First-principles data

With PBE+D3(BJ), we obtain for ordered Hf₀.₅Ti₀.₅Cl₄ (P2, No. 3) a static dielectric constant ε0 of 6.3.
With MACE-MPA-0 (machine-learned potential), we obtain for TaSiC2 (P63mc) a Hill shear modulus of 55.70 GPa, a modulus of elasticity (Hill average) of 150.0 GPa, an elastic constant C11 of 267.5 GPa, an elastic constant C12 of 115.4 GPa, an elastic constant C13 of 117.5 GPa and an elastic constant C33 of 234.2 GPa.